Within SevenNet-0 (machine-learned potential), Co2NiGa3 (space group P-3m1) is found to have a c44 of 39.42 GPa, a ν (Hill average) of 0.380, a longitudinal wave speed cL in a polycrystal of 5.141 km/s, a polycrystalline shear wave velocity of 2.261 km/s and a Debye temperature from elastic wave velocities of 331.4 K.

P-site Ge (GeP) in Ga4PAs2Sb (space group Amm2, #38) (1 in 4) was studied in r2SCAN, where its a-axis length equals 4.061 Å, its b lattice parameter equals 8.082 Å, its c equals 11.57 Å, its average of the 4 shortest interatomic distances from the doping site equals 2.471 Å and its per-atom volume change ΔV/V0 equals 0.620 %.

K substituting for La (site 1 of 2) in La6Sb5Se (space group C2/m) (1 in 18) was studied in PBEsol, where its substitution energy E_sub equals 2.4 eV.

Within PBEsol, Cr3Pd (space group Pm-3n, #223) is found to have a calculated band gap Eg of 0.0 eV.

Within r2SCAN, NbSn(001) surface (space group Cmcm, #63) (17.7 Å film) is found to have an electronic DOS in a window of about ±0.2 eV centered on the Fermi energy of 0.496 states/eV per atom.

Within r2SCAN, a neutral Y vacancy (VY) in Y2CoNiB2N2 (space group P-4m2, #115) (32-atom cell, from the pure elements) is found to have a defect formation enthalpy ΔHf of 4.6 eV.

Within LDA, Ni-site Zn (ZnNi) in CoNi2Sn4 (space group R-3m, #166) (1 in 8) is found to have an electronic DOS in a window of about ±0.4 eV centered on the Fermi energy of 0.552 states/eV per atom.

P-site Sb (SbP) (site 1 of 2) in Ga7P6As (space group R3, #146) (1 in 12) was studied in r2SCAN, where its calculated maximum gap around the Fermi energy equals 1.672 eV and its calculated occupied-unoccupied gap equals 1.672 eV.

Pb2O3(001) surface (space group P21/c, #14) (7.2 Å film) was studied in LDA, where its calculated direct band gap equals 0.919 eV.

Within v2-sregTM, RuPt5(110) surface (space group P4/mmm, #123) (7.7 Å film) is found to have an electronic DOS in a window of about ±0.2 eV centered on the Fermi energy of 1.373 states/eV per atom.

Within r2SCAN, Cu-site Au (AuCu) (site 4 of 4) in Mo3Cu4Al4 (space group Cm, #8) (1 in 12) is found to have an electronic DOS in a window of about ±0.4 eV centered on the Fermi energy of 0.489 states/eV per atom.

Nb2CrRu(110) surface (space group P4/mmm, #123) (6.6 Å film) was studied in PBEsol+DMFT, where its calculated band gap Eg equals 0.0 eV.

Mo substituting for Ti in ZrTiAs2 (space group P63mc) (1 in 8) was studied in PBEsol, where its electronic DOS in a window of about ±0.4 eV centered on the Fermi energy equals 0.446 states/eV per atom.

A neutral Ir vacancy (VIr) (5-fold site) in La2Ir3NiP4 (space group P-4m2, #115) (40-atom cell) was studied in r2SCAN+SOC, where its electronic DOS in a window of about ±0.4 eV centered on the Fermi energy equals 0.463 states/eV per atom.

A neutral Ti vacancy (VTi) (site 1 of 2) in HfTi2NbN4 (space group P4mm, #99) (32-atom cell) was studied in HSEsol, where its electronic DOS in a window of about ±0.4 eV centered on the Fermi energy equals 0.292 states/eV per atom.

Within rMS-RPBEl, Al2SSe2 (space group Imm2, #44) (remark: doubtful: it includes the strain energy of another functional's geometry) is found to have a formation enthalpy of -0.9 eV atom⁻¹.